r2SCAN gives TiSe2 (space group Fd-3m, cubic) (remark: without LO-TO splitting) a highest-frequency Γ mode without LO–TO splitting of 310 cm-1.

r2SCAN gives CdZnHf2 (space group P4/mmm, tetragonal) a ρ(300 K) of 27.2 μΩ·cm.

LDA predicts that ZnMgS2 (space group R-3m, rhombohedral) has a mean atomic volume of 22.1 Å^3/atom.

r2SCAN predicts that GaAl2LaN4 (space group Pmm2, orthorhombic) (remark: without LO-TO splitting) has a highest-frequency Γ mode without LO–TO splitting of 725 cm-1.